Computed values

rev-vdW-DF2 run on CrSiSe3 in #148 finished: volume = 21.8 Å³/atom
r2SCAN run on HfMn2Hg3 in #123 finished: volume = 19.0 Å³/atom
r2SCAN run on ZnCuAl4O8 in #216, 8 GPa finished: volume = 9.1 Å³/atom
r2SCAN run on CaAl2ZrO6 in R3 finished: volume = 10.1 Å³/atom
LDA run on CdHg5S2Se4 in #1 finished: calculated band gap = 0.00 eV
GFN1-xTB (tight binding) run on Nb15Co in #65, [010] axis strained uniaxially by -1.6% finished: volume = 18.4 Å³/atom
rVV10 run on In2AsP in #123, shear strain of +1.5% between the [001] and [110] directions finished: density of states within about 0.2 eV of the Fermi level = 0.630 states/eV per atom
PET-OMat-S (machine-learned potential) run on CaCo2O3 in Cmmm finished: shear modulus (Hill average) = 32.49 GPa, Young's modulus (Hill average) = 87.06 GPa, highest zone-centre vibration of the computed cell = 620.1 cm⁻¹, Poisson's ratio (Hill average) = 0.340, longitudinal speed of sound in a polycrystal = 5.478 km/s, transverse speed of sound in a polycrystal = 2.698 km/s
PBEsol run on Sc2RuAu in Fm-3m finished: elastic constant C44 = 55.91 GPa, Poisson's ratio (Hill average) = 0.389, longitudinal speed of sound in a polycrystal = 4.457 km/s, transverse speed of sound in a polycrystal = 1.899 km/s, elastic Debye temperature = 247.2 K
HSE06 run on CoPdSi4 in #166, lattice parameters set to RuPdSi4 values finished: density of states within about 0.2 eV of the Fermi level = 0.151 states/eV per atom
MGGAC run on TaNbInB in #164 finished: density of states within about 0.2 eV of the Fermi level = 0.237 states/eV per atom
TPSS run on LaYAl2O6 in #51, Pmma-type order, 33% pairs of dissimilar atoms (remark: doubtful: it includes the strain energy of another functional's geometry) finished: energy relative to the Imm2 order = 0.041 meV/atom